Calculated properties

compound & space group & system & theory & metastable (0/-) level relative to the valence band maximum [eV] & metastable (-/2-) level relative to the valence band maximum [eV] \\
\hline
monoclinic HfO$_{2}$ & P2$_{1}$/c, #14 & Nb–F defect pair (Nb$_\text{Hf}$–F$_\text{O}$) & r2SCAN & 4.72 & 4.82 \\